First-principles data

PBEsol on rescaled r2SCAN geometries predicts that the Mn-H pair (Mn on Mo's site and interstitial H) in Mo in Im-3m, cubic (108-site supercell, 1.75 Å apart, sharing 2 host neighbours, H beside 3 Mo) (remark: not checked against measurements; the functionals find different magnetic states) has a binding energy (positive if they attract) of 0.298 eV.